DFT results

When the (10-14) HfTiN2 surface in R-3m, No. 166 is calculated with r²SCAN (remark: on (10−14), with the saddle 0.27 eV below the gas), the dissociative adsorption barrier of gas-phase CO (r2SCAN) is 0.00 eV.